First-principles data

| formula | space group | system | experimental value | method | remark | enthalpy of formation [eV/atom] |
|---|---|---|---|---|---|---|
| BaTiTe3 | P63/mmc, hexagonal | - | - | WC | - | -1.15 |
| ZrW2N3 | Immm, orthorhombic | - | - | PBE | doubtful: it includes the strain energy of another functional's geometry | -0.46 |
| TaNb5C5 | Cm, monoclinic | - | - | AM05 | doubtful: it includes the strain energy of another functional's geometry | -0.69 |
| Ga3InN4 | P3m1 | - | - | PET-MAD-S 1.6+D3(BJ) (machine-learned potential) | - | -0.53 |
| Co3Ag3Sn2 | Pmm2, orthorhombic | - | - | MACE-MPA-0 (machine-learned potential) | - | 0.22 |
| CaMg5SnGeO2 | Amm2, orthorhombic | - | - | optB88-vdW | - | -1.36 |
| gamma-Ge3N4 | Fd-3m | - | Ge3N4 (phase not stated): formation enthalpy -65.3 kJ/mol, or -0.0967 eV/atom (298 K) | PBE | - | 0.07 |
| filled skutterudite PrOs4P12 | - | - | - | MACE-MPA-0 (machine-learned potential) | - | -0.61 |
| Ti9V4Si | P63/mmc, hexagonal | - | - | PBE | - | -0.09 |
| BaMn4O8 | R-3m, rhombohedral | - | - | PBEsol | - | -2.02 |
| GeTe2O6 | P21/c, monoclinic | - | - | PBE | - | -1.24 |
| TaFe2 | Fd-3m, cubic | - | TaFe2 (P63/mmc): formation enthalpy -13.8 kcal/mol (298 K) | SevenNet-0 (machine-learned potential) | - | -0.26 |
| ScPS2Te2 | C2 | - | - | PBE+D3(BJ) | - | -0.60 |
| wurtzite indium phosphide | - | - | InP (sphalerite, F-43m): formation enthalpy -22 kcal/mol (298 K) | PET-MAD-S 1.6 (machine-learned potential) | - | -0.37 |
| Hf2ZrVSi4 | Pmm2 | - | - | PBEsol | - | -0.49 |
| TaNbC | P3m1, trigonal | P3m1 order with 40% unlike pairs | - | r2SCAN | doubtful: it includes the strain energy of another functional's geometry | -0.68 |
| L12 Ni3Ge | - | - | formation enthalpy -117 kJ/mol | PBEsol | - | -0.34 |
| WSSe | - | 2D sheet | - | PET-OMAD-S (machine-learned potential) | - | -0.74 |
| ZrOHCl | Pmm2, orthorhombic | - | - | BLYP | - | -1.39 |
| cadmium telluride | P63/mmc, hexagonal | - | CdTe (F-43m): formation enthalpy -92.5 kJ/mol (single crystal, 298 K) | r2SCAN | - | -0.37 |
| L12 Ni3Pt | Pm-3m | - | - | PBE | - | -0.07 |
| Re6CdGeC2 | P4/mmm, tetragonal | - | - | PET-OMat-S (machine-learned potential) | - | 0.54 |
| Ca3La3Sn2 | Pmmm | - | - | PBEsol | - | -0.44 |
| SrScGaO4 | I4mm, tetragonal | - | - | MACE-MPA-0 (machine-learned potential) | - | -2.65 |
| Pb4GeSe3Te2 | Cm, monoclinic | - | - | PBE | - | -0.41 |
| ordered Ta0.5Nb0.5N | P-6, hexagonal | - | - | PBE+rVV10L | doubtful: it includes the strain energy of another functional's geometry | -1.21 |
| Ge2Sc2Te5 | R3m, rhombohedral | - | - | rev-vdW-DF2 | - | -0.70 |
| MgTi2S2Se2 | C2/m | - | - | revPBE | doubtful: it includes the strain energy of another functional's geometry | -1.24 |
| TaPdGe | P4/nmm, tetragonal | - | - | r2SCAN+rVV10 | doubtful: it includes the strain energy of another functional's geometry | -0.20 |
| copper scandium oxide | R3m, rhombohedral | - | - | PBEsol | - | -2.09 |
| ordered AlAs0.5P0.5 | R-3m, rhombohedral | - | - | MACE-MPA-0 (machine-learned potential) | - | -0.28 |
| BaIn4Si3 | P4/mmm | - | - | PET-MAD-S 1.6 (machine-learned potential) | doubtful: it relaxed to a cell whose proportions differ from the given one's by over 8% | 0.00 |